Simulation summary

TiO2-II (Pbcn), (100) surface, 11.3 Å film
functional: r²SCAN
γ_surf: 1.47 J/m²
experimental value: TiO2 (rutile, P42/mnm): mean surface energy = 2.2 J/m² (surface enthalpy)

NbO8TaTi2 (C2/m)
functional: MACE-MPA-0 (machine-learned potential)
cell volume per atom: 11.5 Å^3/atom

cotunnite-type F2Pb(010) slab, slab thickness = 7.7 Å
functional: r²SCAN
calculated E_gap: 4.93 eV
experimental value: bulk F2Pb (CaF2 type, Fm-3m): band gap = 5.0 eV (approximate)

Ge3Pd5Pt (Amm2)
functional: r²SCAN
mean nearest-neighbour (NN) distance of palladium for a coordination number of 10: 2.773 Å

Ge2LiN3 (Cmc21)
functional: GGA-PBE
cell volume per atom: 11.4 Å^3/atom

As2BeGe (Cm)
functional: r²SCAN
density of states within about 0.4 eV of the Fermi energy: 0.052 states/eV per atom

In5Mg(10-10) slab (P-62m), slab thickness = 10.1 Å
functional: GGA-PBE
density of states within about 0.2 eV of the Fermi energy: 0.487 states/eV per atom

S4Se2Zr3 (C2/m), free-standing 2D crystal, 1-layer
functional: PBE+D3(BJ)
ionization potential: 5.93 eV

alpha-GaLiO2(11-20) slab, slab thickness = 5.8 Å
functional: GGA-PBE
ionization potential: 6.05 eV

CuAsN2 (I-42d)
functional: SCAN
remark: doubtful: it includes the strain energy of another functional's geometry
formation energy: 0.37 eV/atom

Mo4SeTe7 (Pm), neutral Te vacancy (V_Te) (site 6 of 7), supercell size: 24 atoms, reference: pure elements
functional: rev-vdW-DF2
formation enthalpy: 2.93 eV

beta-tin Si(001) slab, slab thickness = 4.6 Å
functional: r²SCAN
electron work function: 3.80 eV
experimental value: Si (Fd-3m): work function = 4.85 eV (single crystal, (001) face, 2x1 reconstructed clean surface)

ZrS, (110) film, about 8 Å thick, with P for the outermost S
functional: GGA-PBE
density of states within about 0.2 eV of the Fermi energy: 0.537 states/eV per atom

Ga5AlAs6 (R3), neutral As vacancy (site 4 of 4), 48-atom cell
functional: r²SCAN
remark: doubtful
cell spin magnetic moment: 0.250 μ_B
maximum site-projected spin moment: 0.019 μ_B

Cu3Au-type Ag3Au(111) slab, slab thickness = 9.6 Å
functional: GGA-PBE
remark: doubtful
density of states within about 0.2 eV of the Fermi energy: 0.236 states/eV per atom

C4TaTiV2 (P2/c), Cr incorporated on the vanadium sublattice (Cr_V) (site 2 of 2), 25% Cr doping
functional: GGA-PBEsol
density of states within about 0.4 eV of the Fermi energy: 0.453 states/eV per atom
cell spin magnetic moment: 0.000 μ_B
maximum site-projected spin moment: 0.000 μ_B

zinc-blende SiGe (F-43m)
functional: GGA-PBEsol
calculated E_gap: 0.47 eV
experimental value: Si0.5Ge0.5 (alloy, amorphous): optical gap = 1.43 eV (film, hydrogenated a-Si,Ge:H, about 50 at.% Ge, magnetron sputtered, Tauc plot)

C2SiTi (P3m1), In incorporated on the Si sublattice (In_Si) (site 3 of 3), 16.7% In doping
functional: PBE0
calculated E_LUMO − E_HOMO: 0.000 eV

L10 CuNi
functional: GGA-PBEsol
unit cell dimension a: 2.465 Å
lattice constant c: 3.545 Å

Ba2O6RuSn (Fm-3m)
functional: GGA-PBE
cell volume per atom: 14.1 Å^3/atom

AlCo2Si2 (P-3m1)
functional: GGA-PBEsol
density of states within about 0.2 eV of the Fermi energy: 0.305 states/eV per atom

PbGe (F-43m), neutral Pb vacancy, 32-atom cell
functional: GGA-PBEsol
mean radial shift ⟨Δr⟩ of the defect's first neighbours (negative if inward): -0.899 Å
largest displacement of a host atom: 0.899 Å

Mg3O5Zn2 (R-3m), In incorporated on the Mg sublattice (In_Mg) (site 2 of 2), 1 out of 12
functional: MACE-MPA-0 (machine-learned potential)
substitutional energy: 4.17 eV

TaNb2CN2 (Immm), (001) surface, 14.2 Å film
functional: PET-MAD-S 1.6 (machine-learned potential)
γ_surf: 1.83 J/m²